| Formula | Space group | Functional | Volume [Å3/atom] |
|---|---|---|---|
| Sr2H4SeS3 | Cm | HSE06+D3(BJ) | 21 |
| Rb2KPdF6 (rubidium potassium palladium fluoride) | I4/m | HSE06 | 18 |